DFT results

| Crystal | Space group | System | Method | Remark | Result |
|---|---|---|---|---|---|
| T-phase (P42/nmc) Hf₀.₅Zr₀.₅O₂ (100) film with 8 layers of metal ions and vacuum on both sides | - | indexed on a 3.6 × 3.6 × 5.2 Å cell, Hf and Zr in alternate planes, with 5 H2O taken up on each face per 37 Å² cell | LDA on r2SCAN+rVV10 geometries | not checked against measurements; it may have no barrier to the lower form; some molecules are loosely bound and turn easily; sensitive to the arrangement of H; only metastable | abs. face-to-face vacuum-level offset 0.02 eV |
| SiH₂N(C(CH₃)(NCH₃))(CH₃) adsorbed on Ni/Si-terminated NiSi(010) (axes b < a < c) | - | - | rev-vdW-DF2 | - | longest C–N bond in the adsorbed species 1.53 Å; C–C bond length in the adsorbate 1.53 Å; N–Si bond distance in the adsorbate 1.80 Å; longest Si–H bond in the adsorbed species 1.61 Å |
| interstitial Zr in amorphous Ru₇₂B₂₈ | - | relaxed from the largest voids, mean over sites | r2SCAN meta-GGA | not checked against measurements; a learned potential made the glass | solution energy referenced to bulk Zr -0.94 eV |
| otherwise clean Si₀.₅Ge₀.₅(001)-(2×1) coherently strained to Si (−2.0% strain) | - | reaction SbH* → Sb* + H* (decomposition of an adsorbed fragment; the group's H moves to a surface Si atom that is two bonds from its site) bridging the two atoms of one dimer (Si and Si), 2.36 nm² cell | r2SCAN+rVV10 | one random arrangement of the alloy | R(H-Si) in the transition-state geometry, new bond 1.70 Å; transition-state interatomic distance of the Sb–H bond broken in the reaction 2.20 Å; lower bound on the imaginary vibrational wavenumber of the transition state 490 1/cm |
| reaction Si3H8* → SiH3SiH2* + SiH3* on Si-terminated PtSi(011) (axes b < a < c) precovered with 3.8 CH3 per nm² | - | 1.58 nm² cell | r2SCAN+rVV10//rev-vdW-DF2 | the same calculation in rev-vdW-DF2 missed its lab check on clean surfaces' barriers | activation energy from the adsorbed reactant 0.54 eV; reverse barrier height, E_b,rev, from products at infinite separation on the surface 2.27 eV; E_TS − E(gas-phase reactant) -0.01 eV; change in transition-state energy from the clean surface, with both energies relative to the gas -0.03 eV |
| interstitial H in amorphous In-Sn-Zn oxide (In:Sn:Zn = 1:1:1) | - | 150-atom sample no. 6 | HSE06 (relaxed in HSE06) + transition-state theory with r2SCAN prefactors | a learned potential made the glass; the activation energy is too high, to judge by measurements on In-Ga-Zn oxides | diffusion activation energy of the defect (charge state +1, 100–400 °C) 1.39 eV; base-10 logarithm of the diffusivity prefactor D_0 in cm²/s in the +1 charge state, 100–400 °C -1.1 |
| Mo at the Σ9 (221)[1-10] symmetric tilt grain boundary in fcc Ir | - | substituting for Ir, 4.51 solute atoms per nm² | PBEsol + Landauer transport | the same calculation in r2SCAN missed its lab check on pure metals' clean boundaries; may not be converged | excess specific resistance relative to the clean boundary 0.217 fΩ m²; specific resistance 0.827 fΩ m²; mean electron reflection probability 62.0 %; Landauer conductance per unit cross-sectional area 0.7503 ×10¹⁵ S/m² |
| MoCl₄* dissociation to MoCl₃* + Cl* on Cl/Mo(321) with an initial coverage of 7.2 Cl atoms/nm² | - | 1.11 nm² cell | rev-vdW-DF2 | this method missed its lab check on clean surfaces' barriers; the layer rearranges into a higher form than its reference, and a lower one may exist; an adsorbed state may be short-lived; it may split as it lands; the saddle has no imaginary mode on a rigid slab; the saddle is mainly another motion than the bond's breaking | activation energy from the adsorbed reactant 0.01 eV |
| wurtzite GaN | P63mc | Cd on Ga's site next to Mg on Ga's site, net spin 2 μB at charge 0 and 1 μB at charge -1 | HSE06 hybrid DFT | - | acceptor level (0/1−) above E_v 0.36 eV; acceptor level (0/1−) below E_c 2.85 eV |
| fluorinated monoclinic HfO₂(1̄11) surface (18.3 F/nm²) | - | surface Hf atom (bonded to 3 O and 4 F, and to O of the adsorbate; 2.1 Å below the adsorbate-free surface's top heavy atom) beside intact adsorbed H2O2, coverage 0.76 per nm² | HSE06 ΔSCF on r2SCAN+rVV10 geometries | its lab check passed, but had no case like this; the surface is metastable, as it has a lower form; its calibration, in a metal, may not carry over; a bond of the surface opens; less sure for a transition metal in a compound | BE(Hf 4f7/2) relative to E_vac of the surface prior to adsorption (single-line experimental calibration) 24.93 eV |
| melt-quenched amorphous InGaZnO₄ (quench rate 270 K/ps) | - | O atom (bonded to 2 In, 1 Ga and 1 Zn; 2.72 Å from the defect) at two interstitial H from a split H2 (charge 0; as one H on metal and a hydroxyl; the metals nearest to either H are Zn at 1.7 Å, In at 2.1 Å, Zn at 2.5 Å, Zn at 2.5 Å and In at 2.7 Å) | HSE06 on r2SCAN geometries | such values missed their lab check; a learned potential made the glass | electric quadrupole coupling constant C_Q of the O-17 nucleus -1.45 MHz |
| c-silicon | - | Bi-Cl pair (Bi_Si–Clᵢ), net spin 1 μB at charge +1 and 0 μB at charge 0 | HSE06 hybrid DFT | it has rearranged away from the named sites; one charge is never the lowest (negative U); the pair isn't bound at some charges; such values missed their lab check | spectral width of the emission at T = 0 K (e⁻ capture, initial q = +1) 0.07 eV; emission bandwidth at 0 K for hole capture by a center of charge 0 0.07 eV |
| Mg1 Se2 Zn1 | P4̄m2, #115 | Mn atom occupying a Zn lattice site (Mn_Zn), an ordered alloy, in the growth that favours it most, with chemical potentials relative to the elements of -1.79 eV for Mn and -1.46 eV for Zn | r2SCAN+rVV10 with HSE06 band edges | the defect may not keep this charge in a larger cell; not checked against measurements | E_form at the VBM (q = -1) 3.97 eV |
| the reaction SiH4* + F* → SiH3* + HF* on Si-terminated Mo5Si3(110) | - | - | harmonic transition-state theory on RPBE//rev-vdW-DF2 | only an estimate, as no saddle converged | log10 k_fwd (s⁻¹ per site, unit coverages) at 200 °C -1.3; log10 k_fwd (s⁻¹ per site, unit coverages) at 300 °C 1.3; log10 k_fwd (s⁻¹ per site, unit coverages) at 400 °C 3.0; log10 of the reverse rate coefficient in s⁻¹ per surface site at 300 °C, for unit coverages of the reacting species 5.2 |
| amorphous InGaO_x (In/Ga = 1/1) | - | O atom (bonded to 1 In and 2 Ga at 1.85 to 2.25 Å), defect-free, quenched sample 6 | r2SCAN meta-GGA | such values missed their lab check; a learned potential made the glass | electric quadrupole coupling constant C_Q of the O-17 nucleus 5.08 MHz; EFG tensor asymmetry 0.31 |
| amorphous Si₃₆O₇₅H₆ cell representing SiO₂ with one OH per six silicon atoms | - | reaction Si-OH + CH3OH → Si-OCH3 + H2O of one molecule with one Si-OH bond, at one 1.61 Å bond picked as typical, with the attacked Si bonded to 4 O, and the leaving O to 1 H and 1 Si at an angle of 123° to the bond | rev-vdW-DF2 on r2SCAN+rVV10 geometries | not checked against measurements; the glass is a bond-switching model; other bonds change too | insertion energy of the intact molecule from the gas phase to a site beside the bond in the empty glass -0.63 eV |
| hydroxylated α-Al₂O₃(0001) slab bearing 15.3 bridging OH per square nanometer of surface | - | band of the Al-O stretch of OH bonded to two Al and Hf (the higher in wavenumber of 2 such; one mode per cell) at the reacting site after the step O-H* + O-HfCl3* → (O)2HfCl2* + HCl (earlier: HfCl4 binds at O-H and loses Cl as HCl), 1.4 nm² cell | rev-vdW-DF2 | not checked against measurements; the product may have lower forms; less sure, as it couples to atoms that were held | out-of-plane IR intensity per cell 11 km/mol |
| GaSb (110) surface, otherwise clean | - | reaction AsHC(CH3)3* → AsH* + H* + CH2C(CH3)2(g) (β-hydride elimination; the group's β H atom goes to a surface Sb atom that is three or more bonds from its site) at two bonded surface atoms (Ga-AsHC(CH3)3 and Sb-H), 1.58 nm² cell | r2SCAN+rVV10 | not checked against measurements | reaction energy with products at infinite separation 2.37 eV |
| [AsO₃(C₂H₄NO₂)]²⁻(aq) | - | tetrahedral, singlet, ligand bound by 1 amine N; ligand, in any protonation state: glycinate | B3LYP-D4/C-PCM with 12 explicit outer waters | - | average As–N(amine) bond length 1.977 Å; As–oxo bond length (avg.) 1.676 Å; number of H-bonds donated by the solute to the outer waters 2; hydrogen-bond number N_HB (donor: outer waters, acceptor: solute) 10 |
| a-In₂O₃ | - | O atom (bonded to 3 In; 2.83 Å from the defect) at interstitial H (charge -1; as a hydroxyl; nearest metals In at 2.5 Å, In at 2.6 Å, In at 2.8 Å, In at 2.9 Å and In at 3.0 Å) | LAK on r2SCAN geometries | such values missed their lab check; a learned potential made the glass; it may ionize in a larger cell; metals trap two of the electrons, and in HSE06 such forms are almost never as stable as charge +1; includes a lasting rearrangement of the glass | electric quadrupole coupling constant C_Q of the O-17 nucleus 3.54 MHz |
| atomic Si adsorbed on Ru/Si-terminated CsCl-type RuSi(110) precovered with 6.2 C per nm² | - | 0.97 nm² cell | rev-vdW-DF2 | this method missed its lab check on clean surfaces; the surface itself rearranges; may include a further rebuilding of the surface | formation energy with SiH₄(g) and H₂(g) as reference states 0.13 eV; E_ads − E_ads(clean surface), positive if weaker 0.22 eV |
| α-cristobalite SiO2(101) with 4.9 single silanols per nm² | - | reaction In-O-H* + Sn(NMe2)4 → In-O-Sn(NMe2)3* + HNMe2 (next cycle's ligand exchange; following O-H* + InMe3 → O-InMe2* + CH4 and then O-InMe2* + H2O → O-InMe(OH)* + CH4 and then O-InMe(OH)* + H2O → O-In(OH)2* + CH4; the grafted In is bonded to one O and one OH of the surface), 1.63 nm² cell | rev-vdW-DF2//r2SCAN+rVV10 | r2SCAN+rVV10 missed its lab check on barriers; a barrierless path may exist; a higher saddle may lie on the way; a lower path may exist; the starting surface has a lower form | transition-state energy above the adsorbed reactants 0.52 eV; ΔE‡ relative to separated reactants -1.50 eV; reverse activation barrier E_a,r with respect to the adsorbed products 0.56 eV; overall activation energy (maximum energy increase from any state to any later state, including desorption) 0.64 eV |
| 2H-MoTe₂ (space group P63/mmc) with Hf replacing 4.17% of the Mo atoms (5.4×10²⁰ cm⁻³) | - | bulk layered crystal, periodic array of neutral dopants, at the undoped r2SCAN+rVV10 lattice, site symmetry mm2, no spin-orbit coupling | TASK on r2SCAN+rVV10 geometries | not checked against measurements; another form is close in energy, and other methods may prefer it; one dopant per cell can't show mixed charge states | number of free carriers per dopant atom in the host bands 0.00 |
| NH₂OH + SiH(SiH₃)₂(OSiH₃) reaction yielding Si(ONH₂)(SiH₃)₂(OSiH₃) + H₂ in water | - | undissociated molecules at 1 mol/L in pure water, no explicit solvent | LC-ωPBE-D3(BJ)/SMD//B3LYP-D4 | checked against only a few measurements | reaction free energy at 25 °C -59.9 kJ mol⁻¹ |